Crystal  Space group  System  Theory  Strain averaged over the two transverse directions [%]
Ga₃AlP₄ (gallium aluminum phosphide)  P3m1  -1% uniaxial strain along [0001]  DFT-PBEsol  0.185
wurtzite GaAs  -  +2.4% uniaxial strain along [11-20]  DFT-PBE  -0.496
wurtzite AlN  P63mc  +1.2% uniaxial strain along [11-20]  DFT-PBE  -0.296
Ag-In compound Ag₃In₄  I4/mmm  -0.75% uniaxial strain along [001]  DFT (r2SCAN)  0.320
wurtzite BeO  -  +1.6% uniaxial strain along [0001]  DFT-PBEsol  -0.236
SnSi₂Ge₃  P3m1  -1% uniaxial strain along [0001]  DFT (LDA)  0.194
Sc₂In₃GaN₆ (scandium indium gallium nitride)  P4mm  -2.4% uniaxial strain along [001]  DFT-PBE  0.809
stannite Cu2HgGeS4  I-42m  +1.5% uniaxial strain along [110]  DFT (r2SCAN)  -0.487
Zr₂GeSiO₈  P3  +1.5% uniaxial strain along [11-20]  DFT-PBEsol  -0.445
Zr₂Fe₃Ge (zirconium iron germanide)  P6₃/mmc  +2% uniaxial strain along [0001]  DFT-PBE  -0.403
V₃Sb₂Se₃  P-62m  -1.2% uniaxial strain along [0001]  DFT-PBEsol  0.259
W₃MoS₂Se₆  P3m1  +2.4% uniaxial strain along [11-20]  PBE+D3(BJ)  -0.417
Nb8Al2C3N3  P-3m1  +0.75% uniaxial strain along [0001]  DFT-PBE  -0.195
HfZrTiGeO₈  I-4  +0.75% uniaxial strain along [001]  DFT-PBEsol  -0.163
Au-Cu-Sn compound AuCu₅Sn₆  P-3m1  +1.5% uniaxial strain along [0001]  DFT (r2SCAN)  -0.366
PdAg3  I4/mmm  -1.5% uniaxial strain along [001]  DFT-PBE  0.683
1T-SnSe₂  -  +1.5% uniaxial strain along [1-100]  PBE+D3(BJ)  -0.497
wurtzite GaP  P63mc  -1.6% uniaxial strain along [0001]  DFT-PBEsol  0.278
Al₄ZrC₄ (aluminum zirconium carbide)  P-3m1  -2% uniaxial strain along [1-100]  DFT (r2SCAN)  0.451
YScAlN₃ (yttrium scandium aluminum nitride)  P3m1  +1.2% uniaxial strain along [1-100]  DFT (LDA)  -0.296
Ti-Ta-Nb-Ru compound Ti₂TaNbRu₄  P4/mmm  -2% uniaxial strain along [110]  DFT (r2SCAN)  0.679
Cs₆OCl₄  R-3c  +1.6% uniaxial strain along [11-20]  DFT-PBEsol  -0.395
SnPd₄Te₅Se₅  P3m1  -2.25% uniaxial strain along [1-100]  r2SCAN+rVV10  1.116
Ga₂Al₃P₂As₃  R3m  +2% uniaxial strain along [1-100]  DFT-PBEsol  -0.482